Calculated properties

[HSE06-D3(BJ)//r2SCAN+rVV10] OH-terminated α-cristobalite SiO₂(101), 4.9 single SiOH/nm², reaction O-GeCl3* + Sb(SiMe3)3 → O-GeCl2(Sb(SiMe3)2)* + SiMe3Cl (ligand swap with a co-reactant; following O-H* + GeCl4 → O-GeCl3* + HCl; the grafted Ge is bonded to one O of the surface), surface supercell of 1.63 nm² (remark: not checked against measurements; that state lies past the path's highest saddle): reactant adsorption energy (negative if bound) = -1.12 eV